Computed values

We ran r2SCAN meta-GGA on Mg3(BO3)(OH)2F in No. 6 and found that its net magnetic moment is 0.0 μB/atom.
When the (110) face of CaAs2 in No. 33 is calculated with r2SCAN meta-GGA, the surface energy is 0.3 J/m2.
We ran r2SCAN meta-GGA on NiRh3 in I4/mmm and found that its theoretical band gap is 0.0 eV.
We ran r2SCAN meta-GGA on Lu6Mn23 in Fm-3m and found that its shear modulus is 66 GPa and its Young's modulus is 152 GPa.